DFT results

ordered Sn0.1Si0.4Ge0.5 (I-4m2), (001)-plane biaxial strain: -1.2% by GFN1-xTB (tight binding) -> elastic strain energy 2.309 meV per atom, ⟨σ_∥⟩ (tension positive) -1.297 GPa
ordered In0.75Ga0.25Te (I422), biaxially strained by +2.25% in the (001) plane, cell otherwise fixed by DFT-PBEsol -> elastic strain energy 5.149 meV per atom, ⟨σ_∥⟩ (tension positive) 1.202 GPa